Calculated properties

Q: What does r2SCAN give for a film, in (110) orientation, of Ni5V (roughly 9 Å in thickness, a {311} face of the cubic parent, outermost nickel substituted with cobalt) (remark: doubtful)?
A: The density of states within about 0.2 eV of the Fermi energy is 0.887 states/eV per atom, the electron spin polarization in an energy window around EF is -39.61 % and the highest spin magnetic moment among all atomic sites is 2.029 Bohr magnetons.

Q: What does PBEsol give for In2Ni2Sr (C2/m, monoclinic)?
A: The density of states within about 0.2 eV of the Fermi energy is 0.653 states/eV per atom, the modulus of rigidity (Hill average) is 28.76 GPa, the modulus of elasticity (Hill average) is 75.07 GPa, the ν_VRH is 0.305, the aggregate compressional wave velocity VP is 3.839 km/s and the isotropic aggregate VS is 2.033 km/s.

Task: estimate the rMS-RPBEl result for a freestanding sheet of MnS2 (manganese disulphide) (R-3m, rhombohedral) (2-layer slab).
Answer: density of states within about 0.2 eV of the Fermi energy 0.176 states/eV per atom, electron spin polarization in an energy window around EF -20.45 % and highest spin magnetic moment among all atomic sites 2.920 Bohr magnetons

Task: estimate the r2SCAN result for Ag3Pt2 (R-3m, rhombohedral).
Answer: density of states within about 0.2 eV of the Fermi energy 0.363 states/eV per atom

Task: estimate the r2SCAN result for the (110) face of Al4RuSc5 (P4/mmm, tetragonal) (thickness t = 9.3 Å).
Answer: density of states within about 0.2 eV of the Fermi energy 0.583 states/eV per atom

Q: What does r2SCAN give for the (001) face of InCu2Ca (Pmma, orthorhombic) (thickness t = 14.3 Å)?
A: The density of states within about 0.2 eV of the Fermi energy is 0.510 states/eV per atom.

Task: estimate the PBEsol result for the (10-10) face of GaHf6P2 (P-62m, hexagonal) (thickness t = 6.2 Å).
Answer: density of states within about 0.2 eV of the Fermi energy 1.367 states/eV per atom

Task: estimate the PBEsol result for a (001) film of Mg3PtPd (about 9 Å thick ({110} on the underlying tetragonal axes), with Li for the outermost Mg).
Answer: density of states within about 0.2 eV of the Fermi energy 0.359 states/eV per atom